DFT results

Q: What does r²SCAN give for HfZr2VN4 (No. 156)?
A: The atomic volume is 11.1 Å³/atom.

Q: What does PBEsol+D3(BJ) give for chalcopyrite silver gallium sulfide?
A: The formation enthalpy is -0.58 eV/atom.
Experiment gives it a formation enthalpy of -302.8 kJ/mol (298 K, EMF).

Q: What does HSE give for MgY3N (No. 221) (-3% biaxial strain in the (001) plane)?
A: The energy difference ΔE with respect to the unstrained lattice is 19.62 meV per atom and the direction-averaged in-plane stress σip (positive for tension) is -5.073 GPa.

Task: estimate the LDA result for ZnBiI (No. 63) (-0.8% uniaxial strain along [001]).
Answer: energy difference ΔE with respect to the unstrained lattice 0.145 meV per atom and applied uniaxial stress (σ > 0 for tension) -0.155 GPa

Task: estimate the r²SCAN result for InAl3AsP3 (No. 160).
Answer: formation enthalpy -0.61 eV/atom

Q: What does MACE-MPA-0 (machine-learned potential) give for Cd2InPN4 (No. 31)?
A: The formation enthalpy is -0.08 eV/atom.

Task: estimate the mBEEF result for Cs2CdO2 (I4/mmm) (on the lattice of Rb2CdO2).
Answer: computed energy band gap 2.33 eV

Q: What does GGA-PBEsol give for BaLuO6I (No. 149)?
A: The bulk modulus B is 80 GPa.

Q: What does LDA (VWN) give for NbNi4 (No. 87)?
A: The near-Fermi-level density of states (DOS, window half-width ≈ 0.2 eV) is 1.160 states/eV per atom.

Q: What does GGA-PBEsol give for TaW (No. 227)?
A: The bulk modulus B is 265 GPa.

Task: estimate the r²SCAN result for ScGe2SbSeS4 (No. 8).
Answer: atomic volume 24.0 Å³/atom

Task: estimate the EAM (force field) result for Ta6AgAu3 (No. 38) (remark: doubtful: it relaxed to a cell whose proportions differ from the given one's by over 8%).
Answer: Hill-averaged shear modulus GH 44.41 GPa, VRH-averaged elastic modulus E 121.5 GPa, maximum zone-centre phonon frequency ω_max of the modelled cell 160.3 1/cm, ΔE_mix vs. I4/mmm Ta3Au2 and I4/mmm Ta3Ag2 -5.822 meV per atom, Poisson's ratio (Voigt–Reuss–Hill average) 0.368 and vL (polycrystal) 3.612 km s⁻¹

Task: estimate the DD-r2SCANH result for Ag2Al2Se2TeS (No. 1).
Answer: computed energy band gap 2.76 eV

Task: estimate the LDA result for Ti3Cu (No. 225) (remark: doubtful).
Answer: formation enthalpy 0.06 eV/atom

Q: What does r2SCAN+SOC give for CoGe2 (Cmce) (+0.75% biaxial strain in the (001) plane)?
A: The computed energy band gap is 0.00 eV.
Experimentally, unstrained CoGe2 (phase not stated) has a band gap of 0 eV (metallic, no gap).

Q: What does r²SCAN give for ordered Sr0.5Ca0.5N2 (No. 5) (-1% uniaxial strain along [010])?
A: The near-Fermi-level density of states (DOS, window half-width ≈ 0.2 eV) is 0.432 states/eV per atom, the energy difference ΔE with respect to the unstrained lattice is 0.258 meV per atom and the applied uniaxial stress (σ > 0 for tension) is -0.717 GPa.

Q: What does r²SCAN give for MoInZn2 (No. 123)?
A: The atomic volume is 17.2 Å³/atom.

Q: What does SCAN give for HfW2NbSi4 (Pmm2) (remark: doubtful: it includes the strain energy of another functional's geometry)?
A: The formation enthalpy is -0.14 eV/atom.

Task: estimate the GGA-PBEsol result for RbLi2ScSb2 (No. 164).
Answer: mh* (harmonic average over directions) 0.320 m0, Hill-averaged shear modulus GH 20.02 GPa, VRH-averaged elastic modulus E 48.89 GPa, elastic stiffness constant C11 74.01 GPa and elastic stiffness constant C12 19.57 GPa

Q: What does r2SCAN+D3(BJ)-ATM give for KMgCuS2 (No. 13) (+4.5% shear strain between [001] and [010])?
A: The computed energy band gap is 2.76 eV.

Q: What does r²SCAN give for CaTiF6 (Fm-3m)?
A: The average electronic part of the relative permittivity is 2.050, the isotropically averaged refractive index n(λ → ∞) is 1.432 and the birefringence n∥ − n⊥ relative to the optic axis is 0.000.

Q: What does r²SCAN give for KCaP (No. 129)?
A: The density is 2.256 g/cm3, the average distance from each atom to its closest neighbor is 2.931 angstrom, the a-axis lattice constant is 4.390 angstrom, the c-axis lattice parameter is 8.412 angstrom and the mean distance between the potassium site and the 12 closest atoms is 3.404 angstrom.

Task: estimate the LDA result for Ge3S3Se2Te (No. 156).
Answer: near-Fermi-level density of states (DOS, window half-width ≈ 0.2 eV) 0.358 states/eV per atom

Q: What does DD-RSH-CAM give for Li3Sr3P2Sb (P-62m)?
A: The computed energy band gap is 1.78 eV.